r2SCAN+rVV10 predicts that BaBiMgSb (I4/mmm, No. 139) has an electrons per atom (filled shells, Sb 5s) of 1.8, a band centre from the Fermi level (filled shells, Sb 5s) of -8.52 eV, an electrons per atom (filled shells, Sb 5p) of 3.8 and a band centre from the Fermi level (filled shells, Sb 5p) of -1.76 eV.

r2SCAN+rVV10 predicts that NbRaRbS₄ (P2₁/m, No. 11) has an electrons per atom (filled shells, Rb 4p) of 6.0, a band centre from the valence band top (filled shells, Rb 4p) of -9.69 eV, an electrons per atom (filled shells, Nb 4d) of 3.9, an electrons per atom (filled shells, S 3p) of 4.8 and a band centre from the valence band top (filled shells, S 3p) of -1.42 eV.

r2SCAN predicts that NiP₂RuY (I4̄m2, No. 119) has an electrons per atom (filled shells, P 3p) of 3.5 and a band centre from the Fermi level (filled shells, P 3p) of -5.43 eV.

r2SCAN gives half-Heusler AuErPb an electrons per atom (filled shells, Pb 6p) of 3.1 and a band centre from the Fermi level (filled shells, Pb 6p) of -2.83 eV.

r2SCAN+rVV10 predicts that C₈H₁₀N₄Se₂ (C2/c, No. 15) has an electrons per atom (filled shells, C 2p) of 2.7, a band centre from the valence band top (filled shells, C 2p) of -5.34 eV, an electrons per atom (filled shells, H 1s) of 0.6, a band centre from the valence band top (filled shells, H 1s) of -6.11 eV, an electrons per atom (filled shells, N 2p) of 3.3 and a band centre from the valence band top (filled shells, N 2p) of -4.69 eV.

r2SCAN+rVV10 predicts that Br₆K₃Pa (P2₁/c, No. 14) has an electrons per atom (filled shells, Br 4p) of 5.5 and a band centre from the valence band top (filled shells, Br 4p) of -5.17 eV.

r2SCAN predicts that CoGa₃Nd₈ (P6₃mc, No. 186) has an electrons per atom (filled shells, Ga 4p) of 2.3 and a band centre from the Fermi level (filled shells, Ga 4p) of -1.56 eV.

r2SCAN gives ClF₅K₂Te (P2₁/c, No. 14) an electrons per atom (filled shells, Cl 3p) of 5.8, a band centre from the valence band top (filled shells, Cl 3p) of -0.23 eV, an electrons per atom (filled shells, F 2p) of 5.6 and a band centre from the valence band top (filled shells, F 2p) of -3.70 eV.

r2SCAN+rVV10 predicts that C18H32CdN6O6S2 (P-1) has an electrons per atom (filled shells, C 2p) of 2.9, a band centre from the valence band top (filled shells, C 2p) of -5.04 eV, an electrons per atom (filled shells, O 2p) of 4.9, a band centre from the valence band top (filled shells, O 2p) of -3.15 eV, an electrons per atom (filled shells, S 3p) of 1.5 and a band centre from the valence band top (filled shells, S 3p) of -6.89 eV.

r2SCAN gives Pd3Ag (Cmmm) an electrons per atom (filled shells, Pd 4d) of 9.3, a band centre from the Fermi level (filled shells, Pd 4d) of -2.25 eV, an electrons per atom (filled shells, Ag 4d) of 9.8 and a band centre from the Fermi level (filled shells, Ag 4d) of -4.16 eV.

r2SCAN gives LaPSc (P4/nmm, No. 129) an electrons per atom (filled shells, P 3p) of 3.9 and a band centre from the Fermi level (filled shells, P 3p) of -3.32 eV.

r2SCAN predicts that BaRh₅Sb₂ (Immm, No. 71) has an electrons per atom (filled shells, Sb 5p) of 3.2 and a band centre from the Fermi level (filled shells, Sb 5p) of -4.30 eV.